First-principles data

MgCd5S2Se4 [Cm, monoclinic] | HSE06 hybrid DFT | calculated band gap: 1.88 eV
Fe3RuCoNi2 [Amm2, orthorhombic] | r2SCAN meta-GGA | ρ: 8.953 g/cm3 | average distance from each atom to its closest neighbor: 2.438 Å | length of lattice vector a: 2.924 Å | cell length b: 4.028 Å | lattice parameter c: 28.03 Å | average distance from Fe to its 8 nearest neighbors: 2.491 Å
MgB2S4 [I4/m] | HSE06 hybrid DFT | calculated lowest direct bandgap: 3.314 eV | harmonic mean of the directional hole effective masses: 0.637 m0
SrZnCl4 [I41/a], (001) surface, 10.7 Å film | HSE06 hybrid DFT | surface energy γ: 0.17 J/m²
Ti5Sn3 [P63/mcm, hexagonal] | r2SCAN meta-GGA | length of lattice vector a: 8.041 Å | lattice parameter c: 5.423 Å; vs expt.: a = 8.07, c = 5.46 Å (D8_8)
LaAg2Zn2, (100) film, about 8 Å thick (on the ordered crystal's own axes), with Hg for the outermost Ag | HSE06 hybrid DFT (remark: doubtful) | density of states within about 0.2 eV of the Fermi energy: 0.482 states/eV per atom
Nb2CrRu (110) [P4/mmm, tetragonal], 6.6-Å-thick slab | MACE-MPA-0 (machine-learned potential) | surface energy γ: 2.09 J/m²
BaAgO2 [P4/mmm, tetragonal], neutral vacancy on the Ba sublattice, 32-atom cell, μi = μi(pure element) | PET-MAD-S 1.6 (machine-learned potential) | energy of formation: 7.73 eV
Mn3Rh (111) [Pm-3m, cubic], 6.2-Å-thick slab | DFT (PBEsol) (remark: doubtful) | surface energy γ: 2.63 J/m²
Sr5Si2As [I4/mcm, tetragonal], neutral As self-interstitial, 32-atom cell, μi = μi(pure element) | PET-MAD-S 1.6 (machine-learned potential) | energy of formation: -1.16 eV
MgBeZn2Te4 (11-20) [P3m1, trigonal], 6.4-Å-thick slab | HISS | CBM depth below vacuum: 3.21 eV
WMoGe2Si2 [Amm2] | DFT-LDA | density of states within about 0.4 eV of the Fermi energy: 0.193 states/eV per atom